ordered Cd₀.₄Zn₀.₆S (R3m, No. 160) (-1% isotropic strain within the (112̄0) plane) was studied in PBEsol, where its effective mass of electrons equals 0.15 m_0.
ZrSnO₄ (zirconium tin oxide) (Pc, No. 7) was studied in PBE, where its effective mass of electrons equals 0.53 m_0.
Within PBEsol, HfZrTi2O8 (Imm2) (-0.8% biaxial strain in the (001) plane) is found to have an effective mass of electrons of 1.17 m_0.
Ga3P2As (Cc) (-3% biaxial strain in the (001) plane) was studied in LDA (remark: doubtful), where its effective mass of electrons equals 0.23 m_0.
Within PBEsol, Ba₂ZrTiO₆ (barium zirconium titanium oxide) (P4/mmm, No. 123) (+4.5% uniaxial deformation along [001]) (remark: doubtful) is found to have an effective mass of electrons of 0.66 m_0.
Within LDA, GeBr₄ (P2₁/c, No. 14) is found to have an effective mass of electrons of 1.57 m_0.
Within LDA, Sr3MgPtO6 (R-3c) (+1.6% uniaxial strain along [1-100], other dimensions held) (remark: doubtful) is found to have an effective mass of electrons of 4.07 m_0.
Sn₃GeSi₂N₈ (Imm2, No. 44) (+2.25% shear, axes [001] and [010]) was studied in PBEsol, where its effective mass of electrons equals 0.18 m_0.